Calculated properties

Formula  Space group  Case  Functional  Remark  Work function [eV]
CsCrTe2  R-3m, rhombohedral  (11-20) surface, 6.2 Å film  DFT-r2SCAN  -  3.4
niobium(IV) sulfide  R3m, rhombohedral  two-dimensional (2D) nanosheet, 1 layer  vdW-DF2  -  5.7
Hf4Rh3Zn  I4/mmm  (100) surface, 4.6 Å film  DFT-PBEsol  -  4.0
Sc4WRu5  P4/mmm, tetragonal  (110) surface, 4.4 Å film  DFT-HSE06  -  3.9
Cu4Zn3Al2  P-3m1, trigonal  (10-10) surface, 7.2 Å film  DFT-PBEsol  doubtful: the cells may differ in a second way, such as a distortion that only some of them made, so their differences needn't come from the stated change  4.4
Ge2Te3  -  two-dimensional (2D) nanosheet  DFT-PBEsol  -  5.0
Mn3FeNi2  P4/mmm, tetragonal  (110) surface, 4.0 Å film  DFT-r2SCAN  -  4.2
BaPd4Ge4  I4/m  (101) surface, 8.3 Å film  DFT-PBEsol  -  3.2
Ir3Cu2  R-3m, rhombohedral  (10-11) surface, 6.9 Å film  DFT-r2SCAN  -  5.0
LaIrGe2  -  slab cut parallel to the (001) plane, about 9 Å thick  BEEF-vdW  -  4.2
YC  C2/m  (010) surface, 5.2 Å film  DFT-HSE06  -  3.1
Co3PtPd  R3m, rhombohedral  (11-20) surface, 7.9 Å film  optPBE-vdW  -  4.9